With DFT-r2SCAN, we obtain for cubic Co8 Ir1 S8 in Fm-3m a lightness in the CIE L*a*b* color space of 80, a CIELAB a* of -3, a CIELAB b* of 2 and a CIE 1976 a,b chroma of 4.